Computed values

Experimentally, unstrained GaSb (zincblende, F-43m) has a band gap of 0.67 eV (300 K). gallium(III) antimonide-I (under biaxial strain of -1% in the (001) plane) was studied in HSE, where its theoretical minimum direct energy gap equals 0.854 eV, its energy difference ΔE with respect to the unstrained lattice equals 1.927 meV per atom and its half-trace of the in-plane stress tensor (compression negative) equals -0.983 GPa.